DFT results

Task: estimate the r²SCAN result for Ni2O3(0001) surface in R-3c.
Answer: VBM depth below vacuum 5.39 eV

Q: What does r²SCAN give for the (010) surface of Sr2PbTiO6 in P21/c?
A: The VBM depth below vacuum is 6.37 eV.

Q: What does r²SCAN give for wurtzite ZnSe(11-20) surface?
A: The VBM depth below vacuum is 6.00 eV.
In the lab, ZnSe (phase not stated) shows an ionisation energy of 6.82 eV (photothreshold).

Q: What does r²SCAN give for RbB2AsO6(010) surface in Pna21?
A: The VBM depth below vacuum is 6.64 eV.

Task: estimate the r2SCAN+rVV10 result for the (001) surface of Cs3BiTe3 in C2/c.
Answer: VBM depth below vacuum 3.71 eV

Q: What does r2SCAN+rVV10 give for Fe2RuTe3Se3(130) surface in Pmn21 (nonmagnetic calculation)?
A: The VBM depth below vacuum is 4.77 eV.

Task: estimate the r²SCAN result for Al4SiTe4(110) surface in I-4.
Answer: VBM depth below vacuum 5.55 eV

Q: What does r²SCAN give for the (11-20) surface of 4H-GaP in P63mc?
A: The VBM depth below vacuum is 5.64 eV.
Experimentally, GaP (F-43m) has an ionisation energy of 5.83 eV (photothreshold).

Task: estimate the r²SCAN result for Rb2Sn2O3(100) surface in P42/nnm.
Answer: VBM depth below vacuum 2.72 eV

Task: estimate the r²SCAN result for YTiTaO6(01-12) surface in P-3.
Answer: VBM depth below vacuum 7.38 eV

Q: What does r²SCAN give for the (11-1) surface of CrTaO4 in P2/c?
A: The VBM depth below vacuum is 6.08 eV.

Task: estimate the r2SCAN+D4 result for GeTe(100) surface in Cmc21.
Answer: VBM depth below vacuum 4.90 eV

Q: What does r2SCAN+rVV10 give for YInTe4(001) surface in I4/mcm?
A: The VBM depth below vacuum is 3.92 eV.

Q: What does r²SCAN give for CoSbTe(100) surface in P213 (nonmagnetic calculation)?
A: The VBM depth below vacuum is 4.84 eV.

Q: What does r²SCAN give for the (001) surface of ZrO(O2) in P21/m?
A: The VBM depth below vacuum is 7.98 eV.

Q: What does r²SCAN give for Li2O(111) surface in Fm-3m?
A: The VBM depth below vacuum is 4.11 eV.